Calculated properties

According to r²SCAN+U and HSE06, La3MnO6 (#36) has a single-crystal elastic constant C11 of 175 GPa, a single-crystal elastic constant C12 of 63.7 GPa, a single-crystal elastic constant C13 of 82.2 GPa, a single-crystal elastic constant C22 of 158 GPa, a single-crystal elastic constant C23 of 65.2 GPa and a single-crystal elastic constant C33 of 219 GPa.
At the hybrid DFT (HSE06) level, SrGaH5 (#62) shows an electronic contribution to the dielectric constant of 3.60, a real part of the refractive index of 1.90, a refractive index anisotropy (Δn) of 0.061, a reflectance R (hν < Eg) of 0.096 and an optical polarizability of 9.77 Å³ per formula unit.
According to r²SCAN+rVV10, Ba2ZnSbP (#11) (at a temperature of 300 K) has a lattice thermal conductivity (κl) along [100] of 1.1 W/(m K), a κL,b of 3.1 W/(m K) and a lattice part of the thermal conductivity along c of 1.3 W/(m K).
At the DFT (r2SCAN) level, NiInCr4S8 (F-43m) (at 300 K) shows a median phonon mean free path for heat conduction of 110 nm, a median vg of heat-carrying phonons of 2.9 km s⁻¹ and a median heat-carrier lifetime of 30 ps.
At the hybrid DFT (HSE06) level, the Ba 3d5/2 core level of BaZr(BO3)2 (R-3) shows an EB referred to the valence-band maximum (VBM) of 773.64 eV.
At the DFT (r2SCAN) level, Zn2GaSbO6 (R3) shows an average LO phonon energy of 66 meV.
According to PBEsol + spin-orbit coupling, B1 ThSe has a transition temperature Tc calculated with μ* set to 0.10 of 0.00 K and a transition temperature Tc calculated with μ* set to 0.16 of 0.00 K.
At the r²SCAN+rVV10 level, Cs2CaEuBi2 (P-4m2) (at 300 K) shows a frequency at which the normalised accumulated lattice thermal conductivity reaches 50% of 22 cm^-1 and a frequency at which the normalised accumulated lattice thermal conductivity reaches 90% of 60 cm^-1.
According to HSE06 + spin-orbit coupling, holes in Sr2PtO3 (#71) has a thermopower at room temperature for a doping level of 1e+18 cm⁻³ of 716 uV/K, a thermopower at room temperature for a doping level of 1e+19 cm⁻³ of 518 uV/K, a thermopower at room temperature for a doping level of 1e+20 cm⁻³ of 321 uV/K and a thermopower at room temperature for a doping level of 1e+21 cm⁻³ of 132 uV/K.
According to DFT (r2SCAN), Mn2Hf3S8 (#12) (at a temperature of 300 K) has a frequency at which the normalised accumulated lattice thermal conductivity reaches 50% of 35 cm^-1 and a frequency at which the normalised accumulated lattice thermal conductivity reaches 90% of 101 cm^-1.
According to r²SCAN + spin-orbit coupling, electrons in Sr2SnTe3 (Immm) has a thermopower at 600 K for a doping level of 1e+18 cm⁻³ of -572 uV/K, a thermopower at 600 K for a doping level of 1e+19 cm⁻³ of -375 uV/K, a thermopower at 600 K for a doping level of 1e+20 cm⁻³ of -184 uV/K and a thermopower at 600 K for a doping level of 1e+21 cm⁻³ of -43 uV/K.
At the HSE06 + spin-orbit coupling level, electrons in SnS (#63) shows a thermopower at room temperature for a doping level of 1e+18 cm⁻³ of -455 uV/K, a thermopower at room temperature for a doping level of 1e+19 cm⁻³ of -261 uV/K, a thermopower at room temperature for a doping level of 1e+20 cm⁻³ of -97 uV/K and a thermopower at room temperature for a doping level of 1e+21 cm⁻³ of -32 uV/K.